Computed values

DFT (r2SCAN) run on TaMnRu2 (P4/mmm) finished: magnetic moment = 0.00 μB per atom